Crystal & Symmetry & Case & Method & Remark & Result & experiment \\
\hline
2H-Au & - & (0001) surface, 17.0 Å thick & DFT-PBEsol & - & D(E) averaged from about 0.2 eV below to about 0.2 eV above E_F 0.320 states/eV per atom & - \\
BiSb3Se2Te4 & - & neutral antisite Sb on the Se sublattice (next to 1 Bi and 5 Sb) in a sheet, cell size N_atoms = 20 & revPBE & doubtful & net spin magnetic moment per cell 0.333 Bohr magnetons; largest local spin magnetic moment μ_spin 0.119 Bohr magnetons & - \\
TiVO4 & I-4m2 & (100) surface, 3.8 Å film & DFT-PBE & - & avg. NN distance r_NN 1.818 angstrom; slab thickness between the outermost nuclei 2.264 angstrom; shortest interatomic distance d_min 1.722 angstrom & - \\
Cs5AgSe2S & Cm & - & DFT-PBE & - & ΔH_f -0.86 eV per atom & - \\
Sb2S3 & - & 2D sheet & DFT-PBE & - & electron affinity χ 4.69 eV & - \\
CeLaRu4 & F-43m & Y substituting for Ce, 1 out of 4 & DFT-PBEsol & - & D(E) averaged from about 0.4 eV below to about 0.4 eV above E_F 1.370 states/eV per atom & - \\
Nb & - & (1 1 1) surface, 5.6 Å thick & DFT-PBEsol & - & work function φ 3.72 eV & work function = 4.36 eV (bcc, single crystal, (111) face) \\
rhombohedral Sb & - & (0001) surface, 11.0 Å thick & DFT-PBEsol & - & surface energy γ 0.28 J m-2 & - \\
SnGeSTe & Cm & - & BLYP & - & hole eff. mass (directional harmonic avg.) 0.160 m_0 & - \\
In2O3 & - & (0001) film, about 10 Å thick, with Y for the outermost In & DFT-PBE & - & electron affinity χ 1.87 eV & - \\
Ti & - & slab cut parallel to the (10-10) plane, approximately 13 Å thick & DFT (LDA) & - & lattice constant a 2.771 angstrom; b-axis lattice constant 4.452 angstrom; avg. NN distance r_NN 2.627 angstrom; geometric thickness (center to center of the outermost atoms) 11.25 angstrom & - \\
Cs2ZrPAs & Immm & (1 0 0) surface, 10.4 Å thick & DFT-PBE & - & work function φ 2.79 eV & - \\
rock salt LaTe & Fm-3m & Hf substituting for La, 1 out of 16 & DFT-PBE & - & substitutional energy 3.27 eV & - \\
ilmenite-type MnNiO3 & - & (0001) surface, 13.7 Å thick & DFT-PBE & not the ground state; doubtful & largest local spin magnetic moment μ_spin 2.553 Bohr magnetons & - \\
WMoSSe3 & Cm & - & r2SCAN+D3(BJ) & - & avg. interlayer spacing 6.461 angstrom & - \\
In & - & slab cut parallel to the (001) plane, ≈11 Å thick, In → Sn substitution at the outermost In sites & DFT-PBEsol & - & work function φ 4.17 eV & - \\
zinc-blende GaP & F-43m & (110) surface, 3.8 Å film & DFT-HSE06 & - & electron affinity χ 3.49 eV & electron affinity = 3.45 eV (single crystal, (110) face, cleaved surface, approximate preliminary value, photoemission) \\
Ru2PtAg & P3m1 & Au substituting for Ru (site 5 of 6), 16.7% Au-doped & DFT-PBE & - & D(E) averaged from about 0.4 eV below to about 0.4 eV above E_F 0.713 states/eV per atom & - \\
Sc2O3 & P-3m1 & (0001) surface, 22.2 Å thick & DFT-PBEsol & - & avg. NN distance r_NN 2.096 angstrom; slab thickness between the outermost nuclei 20.68 angstrom; shortest interatomic distance d_min 2.020 angstrom & - \\
TiWCP & P-6m2 & S substituting for P (next to 6 Ti), 1 out of 8 & DFT-PBE & - & lattice constant a 3.196 angstrom; cell length c 11.37 angstrom; average distance from the dopant site to its 6 nearest neighbors 2.517 angstrom; ΔV/V (per-atom volumes) 0.107 % & - \\
ordered Mg0.5Zn0.5O & R-3m & - & DFT-HSE06 & - & calculated bandgap 4.13 eV & Mg0.5Zn0.5O (alloy): band gap = 4.5 eV (film, metastable solid solution) \\
HfTa2O6 & P-3m1 & (10-10) surface, 6.3 Å thick & DFT-r2SCAN & - & VBM depth below vacuum 4.99 eV & - \\
In4B4N4AsP3 & P3m1 & - & DFT-PBEsol & - & mixing energy relative to InBNP and InBNAs in the P3m1 structure -0.051 meV/atom & - \\
SnPbGe2Bi4Te10 & P1 & - & DFT-PBEsol & - & mixing energy relative to SnGeBi2Te5 and PbGeBi2Te5 in the P1 structure 0.282 meV/atom & - \\
Zr3TeS2 & R32 & - & PET-MAD-S 1.6 (machine-learned potential) & - & ΔH_f -1.50 eV per atom & - \\
InN & - & slab cut parallel to the (110) plane, ≈11 Å thick, In → B substitution at the outermost In sites & PBE0@PBE & - & calculated lowest direct band-gap energy E_dir 1.600 eV & - \\
Mg2AsI & P3m1 & neutral Mg vacancy defect (4-fold site), biaxially strained by -0.75% in the (0001) plane (ordered-cell indices), supercell of 36 atoms, chemical potentials of the pure elements & DFT-r2SCAN & doubtful: it includes the strain energy of another functional's geometry & ΔE_f 1.49 eV & - \\
Mg2Zn2SnSiO8 & Imm2 & - & DFT-PBE & - & ΔH_f -2.06 eV per atom & - \\
PtPdGeSi & Pmc21 & (010) surface, 12.2 Å film & r2SCAN+SOC & doubtful: it includes the strain energy of another functional's geometry & surface energy γ 1.62 J m-2 & - \\
villiaumite (NaF) & - & (0 0 1) surface, 11.7 Å thick & rSCAN & - & calculated lowest direct band-gap energy E_dir 6.529 eV & bulk NaF (Fm-3m): band gap = 11.0 eV \\
SnS2 & Pa-3 & (1 1 0) surface, 9.0 Å thick & revTPSS & doubtful: it includes the strain energy of another functional's geometry & surface energy γ 0.08 J m-2 & - \\
GaBSb2 & P3m1 & - & revTPSS & - & D(E) averaged from about 0.4 eV below to about 0.4 eV above E_F 0.103 states/eV per atom & - \\